{"formula": "ZnInGaO4", "sg": "R3m", "case": "Be on Zn's site, ordered model, neutral, 1e20 defects/cm³", "xc": "PBEsol (partly with r²SCAN force constants) + T-matrix and Boltzmann transport", "remark": "the same calculation in r2SCAN missed its lab check; the real, disordered material conducts heat much less well", "average rate of phonon scattering by defects at 0.5 THz from bond-stiffness changes alone [ns⁻¹]": 0.018, "average rate of phonon scattering by defects at 1 THz from bond-stiffness changes alone [ns⁻¹]": 0.25, "average rate of phonon scattering by defects at 1.5 THz from bond-stiffness changes alone [ns⁻¹]": 1.5}
{"formula": "GaN", "case": "iron interstitial defect, 1 × 10^20 defects per cm^3, each with charge +1 and 3 unpaired electrons, no phonon scattering by free carriers", "xc": "PBEsol (partly with r²SCAN force constants) + T-matrix and Boltzmann transport", "remark": "the same calculation in r2SCAN missed its lab check on dopants that give free carriers; the defect's scattering is probably a little low; leaves out scattering by the defect's spin or reorientation", "average rate of phonon scattering by defects at 1 THz from bond-stiffness changes alone [ns⁻¹]": 0.23, "average rate of phonon scattering by defects at 1.5 THz from bond-stiffness changes alone [ns⁻¹]": 1.4, "average rate of phonon scattering by defects at 2 THz from bond-stiffness changes alone [ns⁻¹]": 5.8, "average rate of phonon scattering by defects at 3 THz from bond-stiffness changes alone [ns⁻¹]": 87, "average rate of phonon scattering by defects at 4 THz from bond-stiffness changes alone [ns⁻¹]": 110, "average rate of phonon scattering by defects at 6 THz from bond-stiffness changes alone [ns⁻¹]": 98}
{"formula": "3C-SiC", "case": "chlorine replacing carbon, q = +2, S = 1/2, n_def = 1 × 10²⁰ cm⁻³, no scattering by free electrons or holes", "xc": "PBEsol (partly with r²SCAN force constants) + T-matrix and Boltzmann transport", "remark": "the same calculation in r2SCAN missed its lab check on dopants that give free carriers; the defect's scattering is probably a little low; leaves out scattering by the defect's spin or reorientation; from a small supercell, whose images affect the defect strongly", "average rate of phonon scattering by defects at 2 THz from bond-stiffness changes alone [ns⁻¹]": 0.16, "average rate of phonon scattering by defects at 3 THz from bond-stiffness changes alone [ns⁻¹]": 1.0, "average rate of phonon scattering by defects at 4 THz from bond-stiffness changes alone [ns⁻¹]": 5.0, "average rate of phonon scattering by defects at 6 THz from bond-stiffness changes alone [ns⁻¹]": 130, "average rate of phonon scattering by defects at 8 THz from bond-stiffness changes alone [ns⁻¹]": 130, "average rate of phonon scattering by defects at 12 THz from bond-stiffness changes alone [ns⁻¹]": 97}
{"formula": "AlSb", "case": "sodium replacing aluminum, 1×10²⁰ cm⁻³ of defects in the -2 charge state, neglecting phonon-carrier scattering", "xc": "PBEsol (partly with r²SCAN force constants) + T-matrix and Boltzmann transport", "remark": "the same calculation in r2SCAN missed its lab check on dopants that give free carriers; the defect's scattering is probably a little low; rough, as an atom is too loosely held to be harmonic", "average rate of phonon scattering by defects at 0.5 THz from bond-stiffness changes alone [ns⁻¹]": 1.2, "average rate of phonon scattering by defects at 1 THz from bond-stiffness changes alone [ns⁻¹]": 44, "average rate of phonon scattering by defects at 1.5 THz from bond-stiffness changes alone [ns⁻¹]": 110, "average rate of phonon scattering by defects at 2 THz from bond-stiffness changes alone [ns⁻¹]": 77, "average rate of phonon scattering by defects at 3 THz from bond-stiffness changes alone [ns⁻¹]": 83}
{"formula": "beta-Ga2O3", "sg": "C2/m", "case": "gold replacing gallium, neutral defects on octahedrally coordinated Ga sites at 1×10²⁰ cm⁻³", "xc": "HSE06 (partly with r²SCAN force constants) + T-matrix and Boltzmann transport", "remark": "the same calculation in r2SCAN missed its lab check; the longest shear waves are probably too slow", "average rate of phonon scattering by defects at 1 THz from bond-stiffness changes alone [ns⁻¹]": 0.20}
{"formula": "cubic BN", "sg": "F-43m", "case": "titanium interstitial defect, 1 × 10²⁰ neutral defects per cubic centimeter", "xc": "HSE06 (partly with r²SCAN force constants) + T-matrix and Boltzmann transport", "remark": "the same calculation in r2SCAN missed its lab check; from a small supercell, whose images affect the defect strongly", "average rate of phonon scattering by defects at 3 THz from bond-stiffness changes alone [ns⁻¹]": 0.37, "average rate of phonon scattering by defects at 4 THz from bond-stiffness changes alone [ns⁻¹]": 1.2, "average rate of phonon scattering by defects at 6 THz from bond-stiffness changes alone [ns⁻¹]": 7.2, "average rate of phonon scattering by defects at 8 THz from bond-stiffness changes alone [ns⁻¹]": 28, "average rate of phonon scattering by defects at 12 THz from bond-stiffness changes alone [ns⁻¹]": 210, "average rate of phonon scattering by defects at 16 THz from bond-stiffness changes alone [ns⁻¹]": 240}
{"formula": "InAs", "case": "hydrogen replacing arsenic, q = 0, H displaced into an interstitial–vacancy-like geometry, n_def = 1 × 10²⁰ cm⁻³", "xc": "r²SCAN + T-matrix and Boltzmann transport", "remark": "this method missed its lab check; the host's gap nearly or wholly closes in this functional", "average rate of phonon scattering by defects at 0.5 THz from bond-stiffness changes alone [ns⁻¹]": 0.40, "average rate of phonon scattering by defects at 1 THz from bond-stiffness changes alone [ns⁻¹]": 32, "average rate of phonon scattering by defects at 1.5 THz from bond-stiffness changes alone [ns⁻¹]": 65, "average rate of phonon scattering by defects at 2 THz from bond-stiffness changes alone [ns⁻¹]": 81}